First-principles data

At the PBEsol level, In5Al2PAs6 [#44] (under biaxial strain of -0.5% in the (001) plane) (remark: doubtful: the gap is so narrow that the bands may be inverted) shows an effective mass of electrons of 0.02 m0.

According to rev-vdW-DF2, GeSn3O4 [Cm] has an effective mass of electrons of 0.35 m0.

At the SCAN level, CsScF4 [#119] shows an effective mass of electrons of 2.83 m0.

At the PBEsol level, SnGe3Si2N8 [#6] (+0.8% uniaxial strain parallel to [100]) shows an effective mass of electrons of 0.31 m0.

At the optB88-vdW level, CsGeBrI2 [Pmm2] shows an effective mass of electrons of 0.55 m0.

According to PBEsol, SrMgF4 [#166] has an effective mass of electrons of 0.50 m0.

At the LDA level, YAg2AlH8 [#82] shows an effective mass of electrons of 0.32 m0.

According to r²SCAN, a 2D slab of ZrPI (+3% in-plane biaxial strain) has an effective mass of electrons of 0.72 m0.

According to PBEsol+D3, Ba3AsPO8 [#160] (+1.5% uniaxial strain parallel to [0001]) has an effective mass of electrons of 0.49 m0.

At the PBEsol level, YTaO4 [P-4m2] (remark: doubtful) shows an effective mass of electrons of 0.67 m0.

According to LDA, alpha-Ge3N4 (+3.6% uniaxial deformation along [0001], cell otherwise fixed) has an effective mass of electrons of 0.25 m0.

At the PBE level, MgSiO3 [#12] shows an effective mass of electrons of 0.42 m0.

At the PBE+rVV10L level, Ti2N2O [Cmc21] shows an effective mass of electrons of 0.95 m0.

At the PBEsol level, LaBi2FeO6 [#146] (at a pressure of 15 GPa) (remark: doubtful) shows an effective mass of electrons of 3.98 m0.

At the r²SCAN level, LiBiTi2O6 [#123] (remark: doubtful) shows an effective mass of electrons of 0.72 m0.

According to vdW-DF-C09, MgZn2O3 [P3m1] (-1.5% biaxial strain in the (0001) plane) has an effective mass of electrons of 0.22 m0.